Within HSE06-D3(BJ)//r²SCAN+rVV10, the etch step (*O)SiF3 + CF2(g) → SiF3-CF2-*O (CF2 inserting into the Si-O back bond; once the site has reacted with 1 HF) on F-terminated α-quartz SiO2(0001) (9.7 F/nm²) (A_cell = 1.44 nm²) (remark: not checked against measurements) is found to have an adsorption energy before reaction (negative if bound) of -0.19 eV and a reaction energy (from the separated reactants to the product) of -0.55 eV.

Within harmonic transition-state theory on optB88-vdW//rev-vdW-DF2, the reaction CH3C(CH)CC(CH)CH3* → CH3C(C)CC(CH)CH3* + H* on Ru(10-11) (remark: the same calculation in rev-vdW-DF2 missed its lab check on barriers) is found to have a log10 of the forward rate constant in s⁻¹ (200 °C) of 7.7, a log10 of the forward rate constant in s⁻¹ (300 °C) of 8.8, a log10 of the forward rate constant in s⁻¹ (400 °C) of 9.5 and a log10 of the backward rate constant in s⁻¹ (300 °C, per site at unit coverages) of 5.5.

(111) cleavage through a layer of substitutional Mg on Si sites in Si in Fd-3m, no. 227 (1 Mg per 4 primitive in-plane unit cells (planar density 1.95 × 10¹⁴ cm⁻²), electrically neutral cell, fracture plane between layers initially 2.36 Å apart) was studied in r2SCAN, where its traction (at a rigid opening of 0.25 Å) equals 14.8 GPa, its traction (at a rigid opening of 0.45 Å) equals 18.7 GPa, its traction (at a rigid opening of 0.59 Å) equals 19.2 GPa, its traction (at a rigid opening of 0.65 Å) equals 19.2 GPa, its traction (at a rigid opening of 0.9 Å) equals 17.6 GPa and its traction (at a rigid opening of 1.4 Å) equals 11.4 GPa.

A Ga atom (neighbours O at 1.84, 1.84 and 1.86 Å; H at 1.66 Å; nearest metal In at 3.01 Å; 1.66 Å from the defect) at an O vacancy holding one H (charge +1; as H on metal; the missing O was bonded to 1 In, 1 Ga and 1 Zn; nearest metals Ga at 1.8 Å, In at 2.1 Å, Zn at 2.5 Å, Ga at 2.8 Å and Zn at 3.4 Å) in amorphous In-Ga-Zn-O (In:Ga:Zn = 1:2:1) was studied in HSE06 on r²SCAN geometries (remark: such values missed their lab check; a learned potential made the glass), where its quadrupole coupling C_Q of ⁷¹Ga equals 14.2 MHz and its field-gradient asymmetry η equals 0.57.

Within r²SCAN+rVV10, rutile-phase TiO2 containing 4 Ga in place of Ti and 2 vacant O sites per 8 formula units (lowest-energy config. found, stress = 0, SG P1, ideal rutile axes, a ≤ b) (remark: not checked against measurements; the rutile cell is probably only metastable; undoped rutile TiO2 comes out much too soft; includes local shifts around the defects) is found to have a mean polar displacement of Ti along a of 0.056 Å, a mean polar displacement of Ti along b of 0.067 Å, a mean polar displacement of Ti along c of 0.077 Å and an ionic polarization from formal charges of 8.9 μC/cm².

the gas-phase dissociation InMe(dmae)⁻ → In(dmae) + CH3⁻ (dmae: 2-dimethylaminoethoxo) was studied in ωB97M-V//ωB97X-D3(BJ) (remark: not checked against measurements), where its dissociation energy at 0 K equals 2.08 eV.

Pca21-phase ZrO2 with germanium on 6.25% of its cation sites and charge-uncompensated vacancies on 1.56% of its O sites (no applied stress, Zr30Ge2O63 quasirandom supercell (one configuration), homogeneous reversal via polar-spacer layer interchange) was studied in r2SCAN (remark: not checked against measurements), where its switching barrier equals 31.0 meV per formula unit, its energy of the reversed state relative to the start, with the dopants left in place equals 17.9 meV per formula unit and its spontaneous polarization (half the charge switched along c) equals 41.1 μC/cm².

Within harmonic transition-state theory on rev-vdW-DF2, Al(CH3)Cl* dissociation into AlCl* and CH3* on the Al/Ir-terminated IrAl(110) surface (remark: this method missed its lab check on barriers; no saddle was found on the path) is found to have a log10 of the forward rate constant in s⁻¹ (200 °C) of 8.8, a log10 of the forward rate constant in s⁻¹ (300 °C) of 9.5, a log10 of the forward rate constant in s⁻¹ (400 °C) of 10.0 and a log10 of the backward rate constant in s⁻¹ (300 °C, per site at unit coverages) of 8.3.

a (001)-oriented anatase TiO2/ZrO2 superlattice (3 and 1 cation planes in turn, stress-free, space group C2, the ideal anatase cell's axes a ≤ b) was studied in r²SCAN+rVV10 (remark: not checked against measurements; its symmetry isn't settled), where its mean polar displacement of Ti along a equals 0.020 Å, its mean polar displacement of Ti along b equals 0.020 Å and its mean polar displacement of Ti along c equals 0.000 Å.

The band of the antisymmetric Si-N stretch of NH bonded to two Si (one mode per cell) at the reacting site after the step N-H* + SiMe2(NMe2)2 → N-SiMe2(NMe2)* + HNMe2 on β-Si3N4(0001) with 6.0 NH2 and 6.0 NH per nm² (1.5 nm² cell) was studied in rev-vdW-DF2 (remark: the product may have lower forms), where its mean length of the stretching bonds equals 1.731 Å.

Yttrium-site arsenic in YAG (Y3Al5O12) in Ia-3d, no. 230 was studied in HSE06 (remark: the host's gap may be too narrow), where its transition level above valence band (+2/0) equals 1.60 eV and its transition level below conduction band (+2/0) equals 4.69 eV.

Within TASK on r²SCAN geometries, SnO2:Cl (P42/mnm, 3.12% of the O sublattice, [Cl] = 1.7×10²¹ cm⁻³) (ordered uncharged dopants of point symmetry mm2, r2SCAN-optimized lattice of the undoped material, spin-orbit effects ignored) (remark: the same calculation in HSE06 missed its lab check; another form is close in energy, and other methods may prefer it) is found to have a rise of the absorption edge (undoped host with as many electrons in rigid bands) of 1.736 eV, an optical effective mass (undoped host with as many electrons in rigid bands) of 0.458 m_e and a unscreened plasma energy (undoped host with as many electrons in rigid bands) of 2.28 eV.